Calculated properties

clinopyroxene CaZnGe2O6 by Boltzmann equation in r²SCAN -> average κL at 300 K (BTE, r2SCAN) 4.17 W m-1 K-1
Cd2 Se4 Sn1 in I-4 by DFT-HSE06 -> calculated energy gap 1.71 eV
Ag1 Te3 Ti1 Tl1 in P21/m by DFT-HSE06 -> calculated direct gap Eg^dir 0.67 eV
B2 Be1 O5 Sn1 in P21/c by DFT-r2SCAN -> ρ 3.84 g/cm3, cohesive energy 6.12 eV per atom
S4 Sn1 Tl4 in P21/c by r²SCAN+rVV10 -> ρ 6.96 g/cm3, energy above the convex hull of competing phases -13 meV per atom, cohesive energy 3.30 eV per atom [lab value: density = 6.91 g/cm³ (monoclinic, calculated from lattice parameters, X-ray)]
Ba2 H4 Pt1 in I4/mmm by DFT-r2SCAN -> ρ(300 K) 33.5 μΩ-cm
Hf2 Ir1 Tc1 in Amm2 by DFT-r2SCAN -> ρ 15.11 g/cm3, energy above the convex hull of competing phases 442 meV per atom, cohesive energy 7.01 eV per atom, DOS at EF 0.75 per eV per atom
Pd2SnPo in P-6m2 by DFT-r2SCAN -> magnetization M 0.00 μB per atom
Nb1 S2 Tl1 in P63/mmc by DFT-r2SCAN -> calculated energy gap 0.00 eV
NaZnP in P4/nmm by DFT-HSE06 -> calculated direct gap Eg^dir 1.77 eV
Ba2 Bi1 Nb1 O6 in R-3 by DFT-HSE06 -> ΔEf -2.50 eV per atom
BaAlO(BO3) in P3 by DFT-PBEsol -> magnetization M 0.00 μB per atom
Ba1 N1 Pt1 in P42/mmc by phonons alone in r²SCAN, at 300 K -> mean free path of conduction electrons at 300 K with the r2SCAN meta-GGA 31.9 nm
Cu1 Ga3 P2 S2 in P-4m2 by DFT-r2SCAN -> electronic contribution to the dielectric constant 8.49
Al1 O3 Sb1 in R-3 by r²SCAN+D4 -> ΔEf -2.41 eV per atom
alpha-RuP4 in P21/c by PET-OMAD -> (∂P/∂T)_V at 300 K (MLIP) 2.62 MPa/K